Simulation summary

Y3SbO3 (C2/m)
functional: r²SCAN with spin–orbit coupling
remark: The undoped crystal's own electrons and holes change the coefficient by 10 μV/K or more up to 10¹⁸ per cm³ at 600 K and up to 10¹⁹ at 900 K, and the second set's often at heavier doping and lower temperature too. Those values hang on the gap, and on giving electrons and holes the same relaxation time. r2SCAN usually makes a gap too narrow. HSE06 gives these bands a gap of 0.95 eV
undoped Seebeck coefficient with scattering by density of states (600 K): 625 μV/K
undoped Seebeck coefficient with scattering by density of states (900 K): 445 μV/K

CuAu-ordered CuAlSe2
functional: r²SCAN with spin–orbit coupling
undoped Seebeck coefficient with scattering by density of states (900 K): -841 μV/K

CaC6 (R-3m)
functional: r²SCAN with spin–orbit coupling
remark: The undoped crystal's own electrons and holes change the coefficient by 10 μV/K or more up to 10²¹ per cm³ at 300 K, up to 10²¹ at 600 K and up to 10²¹ at 900 K, and the second set's often at heavier doping and lower temperature too. Those values, of which some even have their sign reversed, hang on the overlap, and on giving electrons and holes the same relaxation time. r2SCAN can close a real gap. HSE06 gives these bands no gap
undoped Seebeck coefficient with scattering by density of states (300 K): -3 μV/K
undoped Seebeck coefficient with scattering by density of states (600 K): -6 μV/K
undoped Seebeck coefficient with scattering by density of states (900 K): -8 μV/K

NbIrSn (F-43m)
functional: HSE06 with spin–orbit coupling
undoped Seebeck coefficient with scattering by density of states (900 K): -684 μV/K